RbTlS in P3m1; DFT-HSE06; formation energy per atom -0.73 eV per atom
HgCd₃S₂Te₂ in P3m1; DFT (LDA); formation energy per atom -0.39 eV per atom
Zn6S5Se in P31m; mBEEF (remark: doubtful: it includes the strain energy of another functional's geometry); formation energy per atom -0.86 eV per atom
ScZr₂AgCu₂Al₃ in Amm2; PET-OMAD-S (machine-learned potential); formation energy per atom -0.39 eV per atom